TiMn2Ni3Sb3 in Imm2, orthorhombic was studied in r2SCAN+rVV10, where its theoretical bandgap energy equals 0.0 eV.

Within r²SCAN, LiCuF4 in P-3 is found to have a theoretical bandgap energy of 1.3 eV.